Computed values

Within r²SCAN, hydrogen at an interstitial site (H_i) in hexagonal BN (at the measured lattice, charge -1, C3v symmetry, local vibrational mode: the only one, mainly a stretch of B-H) (remark: the neighbours' giving way would lower it by roughly 2%) is found to have an anharmonic fundamental wavenumber (along this mode alone) of 2501 cm-1, an anharmonic first-overtone wavenumber of 4956 cm-1, an anharmonic fundamental wavenumber (with D in place of H) of 1834 cm-1, an anharmonic H/D wavenumber ratio of 1.364 and an anharmonic change of the wavenumber (from the harmonic one) of -2.0 %.

Within r²SCAN, C on Si's site next to interstitial H in alpha-quartz SiO2 (space group P3221) (charge -1, C1 symmetry, local vibrational mode: the highest of 6, mainly a stretch of C-H) (remark: the neighbours' giving way would lower it by roughly 2%) is found to have an anharmonic fundamental wavenumber (along this mode alone) of 2844 cm-1, an anharmonic first-overtone wavenumber of 5521 cm-1, an anharmonic fundamental wavenumber (with D in place of H) of 2147 cm-1, an anharmonic H/D wavenumber ratio of 1.325 and an anharmonic change of the wavenumber (from the harmonic one) of -5.4 %.

Si on Hf's site next to interstitial H in HfSiO4 (space group I41/amd) (charge -1, C1 symmetry, local vibrational mode: the highest of 4, mainly a stretch of Si-H) was studied in r²SCAN, where its anharmonic fundamental wavenumber (along this mode alone) equals 2657 cm-1, its anharmonic first-overtone wavenumber equals 5238 cm-1, its anharmonic fundamental wavenumber (with D in place of H) equals 1928 cm-1, its anharmonic H/D wavenumber ratio equals 1.378 and its anharmonic change of the wavenumber (from the harmonic one) equals -2.7 %.

Substitutional germanium on the silicon site complexed with hydrogen at an interstitial site (Ge_Si–H_i) in β-Si3N4 (charge -1, Cs symmetry, local vibrational mode: the highest of 2, mainly a stretch of N-H) was studied in r²SCAN, where its anharmonic fundamental wavenumber (along this mode alone) equals 3392 cm-1, its anharmonic first-overtone wavenumber equals 6635 cm-1, its anharmonic fundamental wavenumber (with D in place of H) equals 2505 cm-1, its anharmonic H/D wavenumber ratio equals 1.354 and its anharmonic change of the wavenumber (from the harmonic one) equals -4.1 %.

Within r²SCAN, substitutional boron on the silicon site complexed with hydrogen at an interstitial site (B_Si–H_i) in 4H-SiC (4H polytype, charge 0, C3v symmetry, local vibrational mode: the highest of 3, mainly a stretch of C-H) (remark: the neighbours' giving way would lower it by roughly 1%) is found to have an anharmonic fundamental wavenumber (along this mode alone) of 2979 cm-1, an anharmonic first-overtone wavenumber of 5895 cm-1, an anharmonic fundamental wavenumber (with D in place of H) of 2187 cm-1, an anharmonic H/D wavenumber ratio of 1.362 and an anharmonic change of the wavenumber (from the harmonic one) of -2.8 %.

Substitutional beryllium on the gallium site complexed with hydrogen at an interstitial site (Be_Ga–H_i) in GaN (charge 0, C3v symmetry, local vibrational mode: the highest of 5, mainly a stretch of N-H) was studied in r²SCAN, where its anharmonic fundamental wavenumber (along this mode alone) equals 3426 cm-1, its anharmonic first-overtone wavenumber equals 6732 cm-1, its anharmonic fundamental wavenumber (with D in place of H) equals 2520 cm-1, its anharmonic H/D wavenumber ratio equals 1.360 and its anharmonic change of the wavenumber (from the harmonic one) equals -3.6 %.

Within r²SCAN, W on Hf's site next to interstitial H in monoclinic HfO2 (space group P21/c) (charge -1, C1 symmetry, local vibrational mode: the highest of 2, mainly a stretch of W-H) is found to have an anharmonic fundamental wavenumber (along this mode alone) of 2156 cm-1, an anharmonic first-overtone wavenumber of 4269 cm-1, an anharmonic fundamental wavenumber (with D in place of H) of 1539 cm-1, an anharmonic H/D wavenumber ratio of 1.401 and an anharmonic change of the wavenumber (from the harmonic one) of -2.0 %.

Substitutional copper on the zinc site complexed with hydrogen at an interstitial site (Cu_Zn–H_i) in ZnO (charge 0, Cs symmetry, local vibrational mode: the highest of 4, mainly a stretch of O-H) was studied in r²SCAN, where its anharmonic fundamental wavenumber (along this mode alone) equals 3023 cm-1, its anharmonic first-overtone wavenumber equals 5773 cm-1, its anharmonic fundamental wavenumber (with D in place of H) equals 2254 cm-1, its anharmonic H/D wavenumber ratio equals 1.341 and its anharmonic change of the wavenumber (from the harmonic one) equals -8.1 %.

Within r²SCAN, Li on Ga's site next to interstitial H in β-Ga2O3 (space group C2/m) (charge +1, at a 4-fold site of Ga, Cs symmetry, local vibrational mode: the highest of 2 found about its light atoms, mainly a stretch of O-H) (remark: further local modes may be missing) is found to have an anharmonic fundamental wavenumber (along this mode alone) of 3484 cm-1, an anharmonic first-overtone wavenumber of 6790 cm-1, an anharmonic fundamental wavenumber (with D in place of H) of 2570 cm-1, an anharmonic H/D wavenumber ratio of 1.356 and an anharmonic change of the wavenumber (from the harmonic one) of -4.7 %.